First-principles data

crystal	space group	case	lab value	functional	work function [eV]
Pt2Si3	P63/mmc	(0001) surface, 6.0 Å film	-	rSCAN	4.3
Ru2GeSi	P21	(100) surface, 9.6 Å film	-	r2SCAN	4.6
rutile-type RuO2(100) slab	-	8.9 Å thin film	RuO2 (P42/mnm): work function = 5 eV (approximate, electrode)	PBEsol	5.6
Ta	-	slab cut parallel to the (001) plane, roughly 10 Å in thickness, outermost Ta sites occupied by W	-	optB86b-vdW	4.3
α-Ti(11-20) slab	-	4.4 Å thin film	Ti (P63/mmc): work function = 4.3 eV (approximate value)	PBE	3.4
alpha-Sr2VO4(001) slab	-	6.3 Å thin film	-	r2SCAN	2.0
rhombohedral Bi	R-3m	(11-20) surface, 9.2 Å film	Bi (rhombohedral, R-3m): work function = 4.2 eV	r2SCAN+rVV10	4.2
TiWN(11-20) slab	P3m1, #156	6.0 Å thin film	-	PBE	3.6
PdZnAl4(100) slab	I422, #97	6.2 Å thin film	-	PBE	4.4
SrPd2As2(100) slab	I4/mmm, #139	8.7 Å thin film	-	optB88-vdW	4.1
NbP	I41md	(110) surface, 10.6 Å film	-	PBEsol	4.0
IrCo4	C2/m	(100) surface, 10.9 Å film	-	PBE	4.6
CdAl2	-	(100) film, about 7 Å thick ({110} on the underlying cubic axes), with Zn for the outermost Cd	-	PBE	4.2
NbW4(110) slab	I4/mmm, #139	4.5 Å thin film	-	r2SCAN	4.6
PdNiGe2(100) slab	Pmn21, #31	3.5 Å thin film	-	PBEsol	4.9
B2 PdAl(110) slab	Pm-3m, #221	6.5 Å thin film	-	PBE	4.7
Cs	-	slab cut parallel to the (110) plane, slab thickness of about 8 Å	-	PBE	2.1
K2CuAs	Cmcm	(010) surface, 15.2 Å film	-	PBE	2.6
ZrNiSi2(100) slab	Pmn21, #31	7.7 Å thin film	-	PBE	4.0
Co3Ag(100) slab	Pmmn, #59	8.2 Å thin film	-	PBE	4.8
MoGeSi(110) slab	I4mm, #107	6.9 Å thin film	-	revPBE	4.2
Al2Cu	Immm	(110) surface, 4.5 Å film	-	PBE	4.3
epsilon-TaN(10-10) slab	P-62m, #189	6.0 Å thin film	TaN (phase not stated): work function = 4.3 eV (film, approximate, gate metal)	PBE	3.7
tetragonal WSi2(100) slab	-	8.1 Å thin film	WSi2 (I4/mmm): work function = 4.62 eV	optB88-vdW	4.9